Computed values

Formula & Symmetry & System & Method & Mean atomic volume [A^3/atom] \\
\hline
PtAu & P4/mmm & 1 + 1 superlattice & PET-MAD-S 1.6 (machine-learned potential) & 16 \\